Calculated properties

Q: What does r²SCAN give for neutral Au_Zn in tetragonal ZnAu3Sc2Mg2 (P-4m2) (32-atom cell)?
A: The density of states within about 0.4 eV of the Fermi level is 0.471 states/eV per atom.

Task: estimate the r²SCAN result for orthorhombic Sn4Co (Ccce) (remark: doubtful).
Answer: density of states within about 0.4 eV of the Fermi level 0.456 states/eV per atom

Q: What does r²SCAN give for Mg14YSn (Amm2)?
A: The density of states within about 0.4 eV of the Fermi level is 0.442 states/eV per atom.

Q: What does LDA give for neutral V_Al (11-fold site) in tetragonal Al5FeSc (P4/mmm) (28-atom cell) (remark: doubtful: the average over energy may be far from the value at the Fermi level itself, and can even change the other way)?
A: The density of states within about 0.4 eV of the Fermi level is 0.492 states/eV per atom.